DFT results

ferroelectric orthorhombic hafnia, F_O-Si_Hf associate, charge +1, at a 3-fold site of O, C1 symmetry, local vibrational mode: the 2nd highest of 3, mainly a stretch of O-Si / DFT-r2SCAN / squared amplitude of the normalised mass-weighted eigenvector on one O atom at a distance of 1.63 Å from the defect Si 0.47 / fraction of the mode's kinetic energy localized on the defect's Si atom 0.37 / squared amplitude of the normalised mass-weighted eigenvector on one O atom at a distance of 1.64 Å from the defect Si 0.11
molybdenite (molybdenum disulphide) (space group P63/mmc), C_S-N_S associate, 2H polytype, at the measured lattice, charge -1, C3v symmetry, local vibrational mode: the highest of 4, 2-fold degenerate / DFT-r2SCAN / fraction of the mode's kinetic energy localized on the defect's C atom 0.92 / kinetic energy fraction of the mode localised on the largest contributor of the 3 Mo neighbours at 2.02 Å from the defect C 0.03 / 2nd largest fractional contribution to the mode kinetic energy among the 3 Mo neighbours 2.02 Å away from the C of the defect 0.02 / mode KE fraction on one Mo at 2.02 Å from defect C (3rd highest of 3 values) 0.02
InP (indium phosphide), Mg_In-P_In associate, charge +1, Cs symmetry, local vibrational mode: the 8th highest of 12 found about its light atoms, in a phonon gap / DFT-r2SCAN (remark: further local modes may be missing) / fraction of the mode's kinetic energy localized on the defect's Mg atom 0.26 / squared amplitude of the normalized mass-weighted eigenvector on a P atom 2.55 Å from the defect Mg 0.10 / modal kinetic energy fraction (one P at 2.23 Å from the defect P) 0.09 / fraction of the mode's kinetic energy localized on the defect's P atom 0.08 / fraction of the mode's kinetic energy on one P atom 2.27 Å from the defect P (largest among 3 such atoms) 0.08 / proportion of the mode's vibrational kinetic energy localised on one P neighbour 2.27 Å from the P of the defect (2nd highest of 3 such neighbours) 0.04
α-Al2O3 (space group R-3c), C on O's site next to Ge on Al's site, charge +1, C1 symmetry, local vibrational mode: the only one / DFT-r2SCAN (remark: may lie within the host's longitudinal optical band) / fraction of the mode's kinetic energy localized on the defect's C atom 0.83 / squared amplitude of the normalized mass-weighted eigenvector on a Ge atom 1.86 Å from the defect C 0.05 / squared amplitude of the normalised mass-weighted eigenvector on one Al atom at a distance of 1.97 Å from the defect C 0.03 / vibration angle of the defect's C atom with respect to the c-axis 53 °